With r²SCAN + SOC, we obtain for holes in cubic SrHfO3 (Pm-3m) a thermopower at 900 K for a doping level of 1e+18 cm⁻³ of 868 μV K⁻¹, a thermopower at 900 K for a doping level of 1e+19 cm⁻³ of 670 μV K⁻¹, a thermopower at 900 K for a doping level of 1e+20 cm⁻³ of 472 μV K⁻¹ and a thermopower at 900 K for a doping level of 1e+21 cm⁻³ of 276 μV K⁻¹.